[HSE] LiSiBO4 in I-4, tetragonal: magnetic moment = 0.00 μB per atom
[r2SCAN+U] MnBr3 in R-3c: magnetic moment = 1.00 μB per atom
[r²SCAN] lithium gadolinium sulfide LiGdS2 in R-3m, rhombohedral: calculated least direct gap = 2.33 eV
[HSE] hausmannite (Mn3O4): calculated band gap = 2.93 eV
[r2SCAN+rVV10] cesium mercury selenide Cs2Hg3Se4 in Ibam, orthorhombic: bulk modulus = 25 GPa
[r²SCAN] YNi3Al2 intermetallic in P6/mmm, hexagonal: formation energy = -0.60 eV per atom
[r2SCAN+rVV10] Mg2PoTe in P-6m2: volume = 27.2 Å³ per atom
[r²SCAN] NaBa4CuO4(CO3)2 in I-42m, tetragonal: shear modulus = 35 GPa, Young's modulus = 91 GPa